Compound; Space group; Case; Method; Remark; Result
C1 Ca4 I4; I4/mmm, tetragonal; -; r²SCAN; -; energy of formation -1.2 eV per atom
Cu1 Ga1 Se1 Te1; I212121, orthorhombic; -; LDA; -; "lattice constant a 5.716 Å; lattice constant b 5.727 Å; lattice constant c 11.39 Å; density 6.055 g/cm³; mean distance to the nearest neighbour 2.424 Å"
Hf4PtSi3; Pm; +4.5% biaxial strain in the (001) plane, other dimensions held; GGA-PBEsol; -; calculated band gap 0.0 eV
Cl2 Se3; P21/c, monoclinic; -; PBE+D3(BJ); doubtful; mean electron mass 0.95 electron masses
HfGeO4; P-4m2; -; PBE0; -; calculated band gap 3.2 eV
Li2 Nb1 O6 Ta1; C2, monoclinic; -; HSE06@PBE; -; calculated band gap 5.7 eV
beta-NiZn; Pm-3m; -; r²SCAN; -; "density of states within about 0.2 eV of the Fermi level 0.565 states/eV per atom; mean Fermi velocity 4.547 10⁵ m/s"
C15 TaCo2; -; -; GGA-PBEsol; -; net moment 0.2 μB per atom